Relaxed structures from a DFT study of these cases:
- a Si dangling bond (backed by two O and one Si) with Al in place of the Si near the interface of SiO2 on Si(110)
- a Si dangling bond (backed by two O and one Si) near the interface of SiO2 on Si(110)

They can include metastable forms and reference structures, such as a clean host or a free molecule. Learned potentials proposed many of the starting structures, and made any amorphous part.

A periodic cell (AlH5O73Si151), relaxed in r2SCAN:
230
Lattice="10.8886 0 0 0 11.5491 0 -0.1241 0.8352 31.0585" pbc="T T T"
Si 1.523 4.096 0.524
Si 1.506 0.318 0.604
Si 7.928 2.156 0.624
Si 7.963 6.081 0.638
Si 2.865 6.044 0.683
Si 1.439 7.899 0.663
Si 2.727 9.869 0.7
Si 6.627 0.207 0.827
Si 2.909 2.201 0.761
Si 6.674 4.131 0.843
Si 8.075 9.929 0.801
Si 6.694 8.035 0.86
Si 9.501 2.195 2.43
Si 0.028 4.11 2.425
Si 9.52 6.036 2.447
Si 0.013 0.295 2.485
Si -0.006 7.956 2.542
Si 9.541 9.906 2.618
Si 4.069 6.039 2.699
Si 3.992 9.882 2.69
Si 5.345 0.247 2.757
Si 4.051 2.205 2.784
Si 5.399 4.117 2.777
Si 5.382 7.992 2.774
Si 8.18 2.19 4.446
Si 1.289 0.277 4.501
Si 1.283 4.121 4.468
Si 8.184 6.037 4.453
Si 1.293 7.959 4.524
Si 6.812 0.266 4.572
Si 2.632 2.201 4.613
Si 6.831 4.116 4.594
Si 2.649 6.039 4.555
Si 6.824 7.966 4.598
Si 2.632 9.892 4.576
Si 8.177 9.895 4.553
Si 9.491 2.189 6.416
Si 10.842 4.119 6.419
Si 9.488 6.043 6.425
Si 5.417 0.27 6.474
Si 10.848 0.268 6.451
Si 4.049 2.196 6.49
Si 5.425 4.115 6.486
Si 4.05 6.036 6.458
Si 5.418 7.963 6.49
Si 10.847 7.962 6.463
Si 4.048 9.891 6.468
Si 9.498 9.891 6.489
Si 1.333 0.265 8.376
Si 6.762 0.266 8.4
Si 2.69 2.193 8.405
Si 8.125 2.19 8.35
Si 1.325 4.116 8.351
Si 6.765 4.114 8.41
Si 2.694 6.037 8.383
Si 8.12 6.043 8.357
Si 1.335 7.962 8.38
Si 6.758 7.965 8.422
Si 2.696 9.888 8.401
Si 8.121 9.889 8.4
Si 4.039 2.189 10.332
Si 9.49 2.186 10.274
Si 5.402 4.113 10.33
Si 10.846 4.117 10.275
Si 4.044 6.039 10.315
Si 9.486 6.043 10.278
Si -0.032 7.963 10.304
Si 4.042 9.887 10.341
Si 9.494 9.885 10.312
Si -0.036 11.81 10.303
Si 5.401 11.812 10.322
Si 5.404 7.965 10.352
Si 2.662 2.186 12.241
Si 8.126 2.183 12.199
Si 1.31 4.12 12.208
Si 6.77 4.113 12.243
Si 2.679 6.041 12.23
Si 8.128 6.042 12.207
Si 1.317 7.965 12.243
Si 8.141 9.886 12.24
Si 1.309 11.804 12.245
Si 6.771 11.8 12.231
Si 6.768 7.973 12.281
Si 2.68 9.888 12.272
Si 4.051 2.169 14.136
Si 9.492 2.179 14.11
Si -0.049 4.109 14.13
Si 9.478 6.047 14.128
Si 4.065 6.056 14.136
Si 5.398 11.806 14.144
Si 5.391 4.101 14.159
Si -0.043 7.965 14.171
Si 5.402 7.982 14.219
Si 4.018 9.891 14.227
Si 9.475 9.879 14.182
Si -0.045 11.805 14.179
Si 8.164 2.183 16.035
Si 1.44 4.089 15.957
Si 8.059 6.035 16.006
Si 2.696 6.051 16.03
Si 2.756 2.149 16.083
Si 6.751 4.088 16.075
Si 1.284 7.955 16.121
Si 8.06 9.891 16.078
Si 1.298 11.838 16.127
Si 6.747 11.829 16.064
Si 6.682 7.972 16.212
Si 2.648 9.889 16.182
Si 9.506 5.918 17.819
Si 9.586 2.314 17.928
Si 0.158 4.146 17.86
Si 4.103 2.17 18.036
Si 5.427 4.11 18.043
Si 3.981 5.974 17.991
Si 10.671 7.949 17.961
Si 9.411 9.945 17.98
Si 5.429 11.777 18.017
Si 10.812 11.823 18.07
Si 5.245 7.929 18.179
Si 3.939 9.966 18.193
O 8.559 2.77 19.143
O 8.582 5.528 19.138
H 3.193 2.165 19.22
O 1.002 4.204 19.291
O 2.992 5.947 19.315
O 6.441 11.684 19.317
O 6.353 4.154 19.418
O 8.528 10.028 19.381
O 0.822 11.662 19.443
O 6.073 7.669 19.603
O 3.038 10.251 19.565
Si 7.942 4.154 19.725
Si 1.88 5.196 20.236
Al 0.725 7.862 20.157
Si 7.431 10.829 20.259
Si 1.709 10.707 20.414
O 0.991 6.36 20.897
O 0.961 9.363 20.897
Si 6.092 8.187 21.129
O 6.639 9.71 21.121
O 8.303 4.145 21.276
O 8.105 11.881 21.282
O 2.595 4.337 21.386
O 4.607 8.219 21.79
O 1.972 11.548 21.759
O 6.97 7.214 22.102
O 5.047 4.003 22.367
O 3.278 2.053 22.496
Si 3.465 3.658 22.535
Si 8.779 4.641 22.718
Si 7.78 0.851 22.781
O 6.702 2.043 22.815
O 9.208 6.215 22.765
Si 2.16 1.007 23.002
O 10.032 3.773 23.225
Si 8.101 7.287 23.282
Si 6.164 3.439 23.41
Si 4.452 8.349 23.401
O 8.426 8.88 23.437
O 9.157 1.288 23.478
O 0.816 1.791 23.458
O 7.444 4.407 23.627
O 7.106 11.202 23.596
O 3.197 9.276 23.766
Si 10.279 2.343 23.949
H 0.387 9.574 23.949
O 3.01 4.099 24.037
O 4.164 6.873 24.017
O 5.823 8.978 24.01
Si 7.247 9.733 24.201
O 2.672 11.742 24.302
O 5.4 3.294 24.843
O 7.831 6.86 24.836
O 0.792 9.884 24.762
Si 2.374 10.225 24.791
Si 3.943 3.817 25.345
Si 3.637 6.703 25.546
O 10.127 2.556 25.554
O 2.034 6.951 25.628
O 7.587 9.909 25.77
O 10.293 7.145 25.907
O 9.056 4.887 26.127
O 4.043 5.242 26.115
Si 8.815 6.485 26.077
H 6.696 0.706 26.283
O 3.279 2.69 26.28
O 2.857 10.014 26.322
O 4.393 7.858 26.376
Si 9.467 3.447 26.736
Si 0.818 7.047 26.689
Si 6.775 10.888 26.795
O 5.304 10.292 26.991
Si 4.075 9.277 27.087
O 8.139 2.792 27.407
O 8.133 7.049 27.427
O 1.382 1.306 27.558
O 0.893 5.76 27.647
Si 2.66 2.28 27.706
O 1.03 8.298 27.675
O 10.487 3.588 27.988
O 7.489 10.87 28.245
O 9.875 12.025 28.344
O 2.19 3.628 28.479
O 9.698 9.422 28.497
O 3.749 1.482 28.605
Si 0.81 4.47 28.586
O 3.852 8.885 28.644
O 7.391 4.951 28.707
Si 0.555 12.121 28.736
Si 7.459 3.352 28.769
Si 7.42 6.55 28.781
Si 0.374 9.176 28.84
O 5.934 2.841 28.85
O 5.907 7.132 28.868
O 1.127 10.613 28.91
Si 8.947 10.803 28.886
Si 4.76 7.981 29.64
Si 4.807 2.052 29.684
O 8.306 2.907 30.091
O 0.573 4.871 30.138
O 8.297 6.984 30.088
O 0.689 1.333 30.164
O 0.489 8.504 30.305
O 3.767 6.98 30.44
O 5.527 0.885 30.541
O 8.869 10.884 30.495
H 3.547 10.704 30.619
O 4.005 3.027 30.697
O 5.515 8.988 30.651
H 5.591 5.025 30.771

A periodic cell (AlH5O73Si151, charge +2), relaxed in r2SCAN:
230
Lattice="10.8886 0 0 0 11.5491 0 -0.1241 0.8352 31.0585" pbc="T T T"
Si 1.525 4.086 0.515
Si 1.509 0.312 0.587
Si 7.939 2.147 0.606
Si 7.971 6.074 0.63
Si 2.924 2.189 0.749
Si 2.876 6.031 0.669
Si 1.442 7.894 0.656
Si 2.736 9.858 0.686
Si 6.628 0.204 0.817
Si 6.677 4.128 0.834
Si 8.087 9.924 0.788
Si 6.695 8.036 0.852
Si 9.504 2.193 2.42
Si 0.038 4.099 2.419
Si 9.523 6.034 2.445
Si 0.025 0.283 2.477
Si 0.006 7.944 2.542
Si 9.545 9.904 2.613
Si 4.072 6.039 2.693
Si 3.991 9.879 2.682
Si 5.353 0.234 2.753
Si 4.053 2.202 2.779
Si 5.41 4.104 2.77
Si 5.393 7.982 2.774
Si 8.188 2.178 4.434
Si 8.194 6.026 4.449
Si 1.292 0.276 4.494
Si 1.285 4.12 4.46
Si 1.295 7.958 4.525
Si 8.187 9.884 4.549
Si 6.813 0.264 4.57
Si 2.643 2.188 4.611
Si 6.833 4.117 4.595
Si 2.66 6.026 4.552
Si 6.826 7.965 4.603
Si 2.643 9.879 4.576
Si 10.857 0.254 6.448
Si 9.492 2.19 6.409
Si 10.852 4.106 6.415
Si 9.49 6.043 6.426
Si 5.425 0.258 6.476
Si 4.05 2.196 6.493
Si 5.433 4.104 6.487
Si 4.051 6.036 6.462
Si 10.856 7.949 6.466
Si 5.426 7.952 6.496
Si 4.048 9.892 6.473
Si 9.499 9.891 6.49
Si 1.329 0.268 8.382
Si 6.763 0.266 8.405
Si 2.697 2.181 8.41
Si 8.136 2.176 8.351
Si 1.324 4.117 8.354
Si 6.767 4.115 8.415
Si 2.7 6.027 8.387
Si 8.131 6.029 8.359
Si 1.331 7.965 8.391
Si 6.759 7.966 8.432
Si 2.701 9.878 8.408
Si 8.131 9.877 8.406
Si 4.038 2.19 10.34
Si 9.488 2.189 10.283
Si -0.034 4.106 10.282
Si 5.41 4.102 10.338
Si 4.043 6.041 10.324
Si 9.485 6.045 10.289
Si -0.028 7.953 10.318
Si 9.49 9.888 10.328
Si -0.029 11.8 10.315
Si 5.409 11.801 10.331
Si 5.411 7.955 10.363
Si 4.038 9.89 10.354
Si 8.128 2.176 12.21
Si 1.313 4.121 12.218
Si 2.686 6.032 12.241
Si 8.129 6.034 12.215
Si 6.766 11.805 12.248
Si 2.67 2.174 12.255
Si 6.766 4.116 12.257
Si 1.314 7.967 12.26
Si 6.764 7.976 12.299
Si 2.685 9.877 12.289
Si 8.143 9.878 12.258
Si 1.307 11.806 12.261
Si 9.489 2.183 14.122
Si -0.045 4.103 14.139
Si 9.473 6.049 14.141
Si 4.046 2.172 14.157
Si 5.394 4.094 14.176
Si 4.063 6.058 14.153
Si -0.041 7.956 14.188
Si 5.407 7.974 14.239
Si 4.013 9.891 14.25
Si 9.473 9.882 14.205
Si -0.043 11.8 14.197
Si 5.401 11.796 14.167
Si 8.166 2.181 16.048
Si 1.434 4.092 15.97
Si 2.696 6.046 16.046
Si 8.056 6.027 16.013
Si 2.755 2.144 16.107
Si 6.743 4.088 16.096
Si 1.276 7.957 16.147
Si 8.068 9.883 16.102
Si 1.292 11.84 16.145
Si 6.751 11.832 16.081
Si 6.681 7.973 16.236
Si 2.646 9.886 16.201
Si 9.499 5.919 17.833
Si 9.579 2.313 17.949
Si 0.157 4.14 17.881
Si 3.974 5.975 18.015
Si 10.668 7.939 17.985
Si 9.413 9.944 18.014
Si 5.437 11.774 18.035
Si 4.098 2.165 18.06
Si 5.421 4.106 18.073
Si -0.073 11.823 18.097
Si 5.244 7.927 18.204
Si 3.941 9.969 18.209
O 8.539 2.77 19.142
O 8.566 5.525 19.136
H 3.183 2.144 19.238
O 1.007 4.202 19.298
O 2.975 5.956 19.323
O 6.452 11.683 19.321
O 6.346 4.158 19.439
O 8.521 10.018 19.399
O 0.844 11.683 19.448
O 6.062 7.672 19.623
O 3.048 10.262 19.568
Si 7.937 4.154 19.746
Al 0.713 7.859 20.196
Si 1.877 5.193 20.258
Si 7.43 10.828 20.285
Si 1.721 10.719 20.43
O 0.976 6.348 20.913
O 0.961 9.376 20.873
O 6.624 9.714 21.132
Si 6.073 8.191 21.155
O 8.326 4.146 21.284
O 8.108 11.885 21.291
O 2.607 4.333 21.39
O 4.583 8.231 21.8
O 2.006 11.557 21.761
O 6.948 7.213 22.12
O 5.055 4.016 22.376
O 3.296 2.056 22.509
Si 3.476 3.66 22.548
Si 8.792 4.649 22.731
Si 7.785 0.863 22.792
O 6.706 2.054 22.81
O 9.203 6.229 22.764
Si 2.173 1.011 23.013
O 10.049 3.792 23.239
Si 8.09 7.292 23.29
O 0.83 1.804 23.448
Si 6.172 3.447 23.417
Si 4.426 8.361 23.414
O 8.401 8.884 23.448
O 9.161 1.311 23.478
O 7.454 4.413 23.634
O 7.106 11.217 23.607
O 3.152 9.257 23.791
Si 10.295 2.35 23.946
O 3.016 4.106 24.046
O 4.165 6.878 24.027
O 5.794 9.006 24.013
Si 7.227 9.746 24.207
O 2.682 11.754 24.319
H 0.32 9.215 24.631
O 0.747 10.073 24.669
O 7.841 6.858 24.848
Si 2.348 10.244 24.797
O 5.41 3.301 24.852
Si 3.952 3.822 25.351
O 10.149 2.556 25.555
Si 3.648 6.704 25.556
O 2.041 6.959 25.647
O 7.563 9.912 25.78
O 10.313 7.169 25.907
O 9.097 4.898 26.139
O 4.046 5.244 26.13
Si 8.834 6.491 26.077
H 6.682 0.717 26.298
O 3.289 2.693 26.288
O 2.839 9.994 26.326
O 4.404 7.857 26.391
Si 9.483 3.444 26.729
Si 0.83 7.026 26.709
Si 6.757 10.896 26.802
O 5.284 10.308 27.017
Si 4.068 9.278 27.088
O 8.143 2.802 27.393
O 8.16 7.05 27.435
O 1.394 1.29 27.557
Si 2.668 2.269 27.703
O 0.89 5.737 27.657
O 1.029 8.28 27.697
O 10.489 3.561 28.001
O 7.481 10.873 28.253
O 9.878 12.02 28.335
O 2.192 3.606 28.499
O 9.693 9.416 28.505
O 3.753 1.47 28.611
Si 0.811 4.442 28.59
O 3.844 8.88 28.65
O 7.397 4.953 28.726
Si 0.557 12.111 28.726
Si 7.468 3.353 28.755
Si 7.433 6.553 28.776
Si 0.367 9.168 28.847
O 5.948 2.835 28.856
O 5.922 7.137 28.873
O 1.122 10.602 28.93
Si 8.944 10.804 28.874
Si 4.763 7.977 29.628
Si 4.817 2.042 29.674
O 8.317 2.906 30.084
O 0.569 4.851 30.144
O 8.306 6.99 30.092
O 0.685 1.325 30.16
O 0.478 8.492 30.317
O 3.778 6.967 30.438
O 5.53 0.872 30.541
O 8.876 10.894 30.491
H 3.564 10.705 30.613
O 4.027 3.019 30.704
O 5.505 8.979 30.662
H 5.587 5.013 30.769

A periodic cell (AlH5O73Si151), relaxed in r2SCAN:
230
Lattice="10.8886 0 0 0 11.5491 0 -0.1241 0.8352 31.0585" pbc="T T T"
Si 1.527 4.094 0.525
Si 1.507 0.318 0.602
Si 7.932 2.159 0.617
Si 7.966 6.083 0.638
Si 2.869 6.044 0.678
Si 1.442 7.9 0.668
Si 2.729 9.869 0.698
Si 6.632 0.21 0.822
Si 2.913 2.2 0.758
Si 6.677 4.133 0.84
Si 8.078 9.93 0.798
Si 6.697 8.038 0.858
Si 9.504 2.197 2.426
Si 0.031 4.112 2.425
Si 9.523 6.038 2.447
Si 0.016 0.297 2.482
Si -0.003 7.957 2.545
Si 9.544 9.908 2.615
Si 4.071 6.04 2.696
Si 3.995 9.884 2.688
Si 5.349 0.248 2.753
Si 4.054 2.206 2.781
Si 5.402 4.118 2.773
Si 5.384 7.994 2.772
Si 8.182 2.193 4.442
Si 1.291 0.279 4.499
Si 1.285 4.123 4.466
Si 8.186 6.039 4.452
Si 1.296 7.962 4.525
Si 6.815 0.268 4.569
Si 2.635 2.203 4.609
Si 6.833 4.118 4.591
Si 2.652 6.041 4.553
Si 6.826 7.968 4.597
Si 2.634 9.895 4.573
Si 8.179 9.897 4.55
Si 10.849 0.271 6.448
Si 9.493 2.192 6.413
Si 10.844 4.122 6.417
Si 9.49 6.046 6.424
Si 5.418 0.273 6.471
Si 4.051 2.199 6.488
Si 5.427 4.118 6.483
Si 4.052 6.038 6.456
Si 5.419 7.966 6.488
Si 10.848 7.965 6.463
Si 4.05 9.895 6.465
Si 9.5 9.894 6.486
Si 8.126 2.193 8.347
Si 1.327 4.119 8.348
Si 1.334 0.268 8.373
Si 6.763 0.269 8.397
Si 2.691 2.196 8.402
Si 6.766 4.117 8.407
Si 2.696 6.04 8.381
Si 8.121 6.046 8.355
Si 1.336 7.965 8.379
Si 6.76 7.968 8.42
Si 2.697 9.892 8.399
Si 8.122 9.892 8.397
Si 4.04 2.192 10.329
Si 9.491 2.189 10.271
Si -0.041 4.12 10.272
Si 5.403 4.116 10.327
Si 4.046 6.042 10.312
Si 9.487 6.046 10.275
Si -0.031 7.966 10.302
Si 4.043 9.89 10.338
Si 9.495 9.888 10.31
Si -0.035 11.813 10.299
Si 5.402 11.816 10.319
Si 5.405 7.969 10.35
Si 2.662 2.189 12.237
Si 8.126 2.186 12.195
Si 1.312 4.123 12.204
Si 6.77 4.116 12.24
Si 2.681 6.045 12.227
Si 8.128 6.045 12.204
Si 1.318 7.968 12.24
Si 8.142 9.888 12.238
Si 1.31 11.807 12.241
Si 6.772 11.803 12.228
Si 6.769 7.976 12.279
Si 2.681 9.891 12.269
Si 4.051 2.171 14.132
Si 9.494 2.183 14.105
Si -0.048 4.112 14.126
Si 9.478 6.049 14.126
Si 4.065 6.059 14.134
Si 5.399 11.808 14.141
Si 5.391 4.103 14.155
Si -0.042 7.967 14.168
Si 5.402 7.984 14.218
Si 4.018 9.893 14.223
Si 9.476 9.881 14.18
Si -0.045 11.807 14.175
Si 8.166 2.187 16.029
Si 1.44 4.09 15.954
Si 8.058 6.036 16.002
Si 2.695 6.052 16.028
Si 2.756 2.15 16.079
Si 6.75 4.09 16.07
Si 1.283 7.957 16.119
Si 8.063 9.893 16.077
Si 1.297 11.84 16.122
Si 6.752 11.833 16.057
Si 6.683 7.974 16.212
Si 2.647 9.891 16.176
Si 9.504 5.917 17.814
Si 9.587 2.314 17.924
Si 0.157 4.146 17.855
Si 4.105 2.169 18.031
Si 5.427 4.11 18.039
Si 3.981 5.974 17.989
Si 10.668 7.947 17.958
Si 9.413 9.946 17.982
Si 5.435 11.779 18.007
Si 10.815 11.825 18.068
Si 5.243 7.93 18.177
Si 3.945 9.972 18.181
O 8.559 2.769 19.139
O 8.581 5.527 19.135
H 3.197 2.162 19.217
O 1.002 4.204 19.285
O 2.994 5.944 19.314
O 6.441 11.681 19.311
O 6.353 4.154 19.414
O 8.527 10.027 19.382
O 0.834 11.675 19.434
O 6.058 7.67 19.609
O 3.057 10.273 19.554
Si 7.942 4.153 19.721
Si 1.878 5.195 20.233
Al 0.725 7.862 20.152
Si 7.429 10.828 20.258
Si 1.723 10.717 20.403
O 0.988 6.36 20.893
O 0.98 9.367 20.863
Si 6.075 8.192 21.133
O 6.636 9.71 21.122
O 8.3 4.143 21.273
O 8.098 11.884 21.28
O 2.588 4.334 21.385
O 1.994 11.557 21.745
O 4.588 8.236 21.792
O 6.942 7.214 22.113
O 5.039 4.013 22.367
O 3.279 2.057 22.507
Si 3.458 3.661 22.536
Si 8.775 4.643 22.714
Si 7.771 0.858 22.776
O 6.688 2.047 22.806
O 9.193 6.221 22.757
Si 2.155 1.006 22.997
O 10.032 3.785 23.227
Si 8.084 7.288 23.28
O 0.811 1.796 23.441
Si 6.157 3.444 23.406
Si 4.429 8.36 23.403
O 8.402 8.88 23.439
O 9.141 1.308 23.475
O 7.441 4.408 23.625
O 7.096 11.211 23.595
O 3.16 9.261 23.782
Si 10.277 2.348 23.94
O 3.003 4.109 24.037
O 4.156 6.878 24.017
O 5.797 8.998 24.013
Si 7.228 9.742 24.197
O 2.664 11.751 24.306
H 0.332 9.189 24.625
O 0.75 10.052 24.664
O 5.396 3.302 24.842
O 7.838 6.858 24.841
Si 2.349 10.24 24.79
Si 3.937 3.821 25.342
O 10.134 2.56 25.549
Si 3.638 6.708 25.547
O 2.032 6.967 25.64
O 7.573 9.913 25.767
O 10.307 7.174 25.903
O 9.093 4.901 26.133
O 4.033 5.245 26.117
Si 8.827 6.494 26.077
H 6.691 0.714 26.285
O 3.276 2.693 26.278
O 2.845 9.997 26.317
O 4.399 7.858 26.378
Si 9.476 3.447 26.732
Si 0.823 7.033 26.71
Si 6.767 10.894 26.793
O 5.292 10.304 26.991
Si 4.072 9.279 27.084
O 8.137 2.806 27.394
O 8.151 7.056 27.43
O 1.387 1.298 27.557
O 0.884 5.738 27.646
Si 2.664 2.275 27.703
O 1.027 8.286 27.694
O 10.489 3.568 27.994
O 7.486 10.872 28.241
O 9.876 12.025 28.34
O 2.192 3.619 28.483
O 9.696 9.423 28.492
O 3.756 1.478 28.6
Si 0.809 4.45 28.594
O 3.852 8.886 28.641
O 7.391 4.958 28.699
Si 0.555 12.119 28.734
O 5.936 2.846 28.844
Si 7.46 3.359 28.76
Si 7.427 6.557 28.78
O 5.915 7.141 28.863
Si 0.369 9.175 28.851
O 1.125 10.609 28.912
Si 8.944 10.805 28.882
Si 4.764 7.985 29.637
Si 4.812 2.053 29.679
O 8.308 2.912 30.082
O 0.573 4.864 30.14
O 8.303 6.986 30.088
O 0.689 1.333 30.161
O 0.478 8.507 30.316
O 3.772 6.981 30.435
O 5.535 0.887 30.534
O 8.87 10.884 30.491
O 5.516 8.991 30.649
H 3.548 10.703 30.616
O 4.009 3.025 30.693
H 5.595 5.028 30.766

A periodic cell (AlH5O73Si151), relaxed in HSE06:
230
Lattice="10.8886 0 0 0 11.5491 0 -0.1241 0.8352 31.0585" pbc="T T T"
Si 1.525 4.09 0.541
Si 1.514 0.314 0.638
Si 7.929 2.161 0.654
Si 2.865 6.042 0.697
Si 7.961 6.082 0.655
Si 1.442 7.899 0.684
Si 2.731 9.865 0.735
Si 2.913 2.2 0.788
Si 8.062 9.932 0.816
Si 6.622 0.215 0.851
Si 6.676 4.134 0.87
Si 6.689 8.034 0.878
Si 0.027 4.112 2.439
Si 0.011 0.295 2.506
Si 9.503 2.196 2.454
Si 9.519 6.037 2.462
Si -0.009 7.956 2.556
Si 9.54 9.906 2.627
Si 4.069 6.038 2.714
Si 3.994 9.881 2.719
Si 5.343 0.248 2.781
Si 4.057 2.208 2.806
Si 5.402 4.12 2.8
Si 5.38 7.991 2.792
Si 1.29 0.278 4.516
Si 8.181 2.192 4.462
Si 1.282 4.123 4.478
Si 8.186 6.038 4.465
Si 1.292 7.96 4.535
Si 6.816 0.266 4.587
Si 2.63 2.203 4.625
Si 6.835 4.118 4.612
Si 2.647 6.04 4.566
Si 6.827 7.966 4.61
Si 2.629 9.893 4.595
Si 8.178 9.895 4.561
Si 9.493 2.191 6.426
Si 10.842 4.121 6.426
Si 9.49 6.045 6.432
Si 5.416 0.271 6.482
Si 10.847 0.269 6.46
Si 4.05 2.198 6.497
Si 5.424 4.117 6.494
Si 4.051 6.037 6.464
Si 5.418 7.964 6.497
Si 10.847 7.963 6.47
Si 4.05 9.892 6.478
Si 9.5 9.892 6.494
Si 1.335 0.266 8.379
Si 6.763 0.268 8.403
Si 2.69 2.194 8.407
Si 8.124 2.192 8.353
Si 1.328 4.117 8.352
Si 6.766 4.116 8.412
Si 2.695 6.039 8.385
Si 8.12 6.044 8.358
Si 1.337 7.964 8.381
Si 6.76 7.966 8.425
Si 2.697 9.89 8.406
Si 8.12 9.89 8.4
Si 4.041 2.19 10.328
Si 9.492 2.188 10.271
Si -0.042 4.119 10.271
Si 5.402 4.115 10.327
Si 4.046 6.041 10.312
Si 9.489 6.045 10.273
Si -0.031 7.965 10.299
Si 4.044 9.889 10.341
Si 9.496 9.886 10.307
Si -0.036 11.812 10.299
Si 5.401 11.814 10.321
Si 5.405 7.967 10.352
Si 2.66 2.188 12.23
Si 8.126 2.185 12.191
Si 1.312 4.122 12.199
Si 6.772 4.116 12.234
Si 2.679 6.044 12.223
Si 8.129 6.044 12.197
Si 1.319 7.968 12.232
Si 8.142 9.887 12.232
Si 1.312 11.805 12.236
Si 6.774 11.801 12.225
Si 6.771 7.974 12.275
Si 2.681 9.889 12.266
Si 4.054 2.17 14.117
Si 9.496 2.181 14.096
Si -0.048 4.112 14.117
Si 5.391 4.104 14.141
Si 9.481 6.05 14.113
Si 4.067 6.06 14.124
Si 5.4 11.808 14.133
Si -0.041 7.967 14.155
Si 5.404 7.984 14.209
Si 4.021 9.892 14.216
Si 9.477 9.88 14.17
Si -0.044 11.806 14.164
Si 1.448 4.09 15.936
Si 8.166 2.185 16.016
Si 6.757 4.09 16.047
Si 8.058 6.039 15.983
Si 2.698 6.054 16.016
Si 6.75 11.831 16.049
Si 2.761 2.15 16.06
Si 1.284 7.957 16.102
Si 8.058 9.892 16.059
Si 1.304 11.841 16.103
Si 6.681 7.974 16.201
Si 2.647 9.89 16.163
Si 0.165 4.152 17.836
Si 9.507 5.918 17.79
Si 9.595 2.32 17.902
Si 10.663 7.953 17.931
Si 4.112 2.171 18.006
Si 5.437 4.107 18.01
Si 3.987 5.968 17.974
Si 9.411 9.955 17.958
Si -0.07 11.828 18.04
Si 5.43 11.774 18
Si 5.241 7.929 18.17
Si 3.934 9.968 18.174
O 8.58 2.772 19.122
O 8.589 5.522 19.108
H 3.205 2.175 19.189
O 1.003 4.213 19.266
O 3.007 5.925 19.299
O 6.43 11.673 19.303
O 6.368 4.146 19.377
O 8.536 10.054 19.358
O 0.825 11.669 19.411
O 3.033 10.257 19.542
O 6.055 7.673 19.598
Si 7.952 4.152 19.695
Al 0.721 7.866 20.122
Si 1.881 5.196 20.215
Si 7.432 10.832 20.243
Si 1.701 10.711 20.386
O 1 6.371 20.862
O 0.951 9.367 20.854
Si 6.098 8.187 21.124
O 6.656 9.703 21.1
O 8.299 4.15 21.248
O 8.091 11.885 21.273
O 2.573 4.341 21.381
O 1.943 11.542 21.74
O 4.621 8.225 21.797
O 6.978 7.219 22.096
O 5.016 3.974 22.35
O 3.227 2.048 22.475
Si 3.434 3.647 22.524
Si 8.754 4.631 22.698
Si 7.759 0.838 22.773
O 6.685 2.03 22.809
O 9.196 6.199 22.759
Si 2.119 0.998 22.985
O 9.988 3.75 23.219
Si 8.102 7.28 23.281
O 0.774 1.772 23.447
Si 6.139 3.426 23.391
Si 4.461 8.35 23.405
O 8.432 8.871 23.437
O 9.124 1.268 23.494
O 7.408 4.409 23.589
O 7.081 11.18 23.57
O 3.225 9.298 23.767
Si 10.244 2.328 23.95
O 2.995 4.084 24.029
O 4.139 6.882 24.017
O 5.84 8.949 24.02
H 0.399 9.553 23.972
Si 7.253 9.724 24.194
O 2.637 11.742 24.286
O 5.384 3.284 24.826
O 7.845 6.854 24.837
O 0.816 9.847 24.782
Si 2.386 10.226 24.794
Si 3.932 3.809 25.333
Si 3.624 6.699 25.546
O 10.104 2.554 25.554
O 2.024 6.939 25.649
O 7.605 9.927 25.754
O 10.289 7.128 25.938
O 9.038 4.879 26.136
O 4.039 5.235 26.095
Si 8.809 6.477 26.09
O 3.275 2.691 26.281
O 2.892 10.027 26.317
H 6.676 12.253 26.274
O 4.382 7.845 26.381
Si 9.465 3.447 26.745
Si 0.816 7.051 26.713
Si 6.788 10.888 26.787
O 5.335 10.26 26.999
Si 4.092 9.269 27.09
O 8.151 2.795 27.443
O 8.12 7.039 27.436
O 1.4 1.307 27.593
Si 2.672 2.29 27.715
O 0.9 5.785 27.694
O 1.026 8.314 27.683
O 10.504 3.603 27.976
O 7.517 10.888 28.225
O 9.898 12.029 28.38
O 2.198 3.641 28.474
O 9.709 9.432 28.528
O 3.771 1.508 28.61
Si 0.819 4.474 28.598
O 3.869 8.882 28.646
O 7.401 4.952 28.735
Si 7.473 3.357 28.803
Si 7.419 6.549 28.8
Si 0.575 12.12 28.768
O 5.95 2.852 28.891
O 5.906 7.122 28.888
Si 0.384 9.182 28.86
O 1.142 10.613 28.935
Si 8.956 10.812 28.901
Si 4.812 2.067 29.707
Si 4.762 7.977 29.653
O 8.316 2.92 30.127
O 8.289 6.987 30.107
O 0.71 1.323 30.196
O 0.584 4.848 30.155
O 0.506 8.509 30.321
O 3.761 6.988 30.454
O 8.837 10.889 30.504
O 5.52 0.9 30.569
O 3.996 3.031 30.716
O 5.516 8.978 30.667
H 3.553 10.702 30.657
H 5.59 5.022 30.8
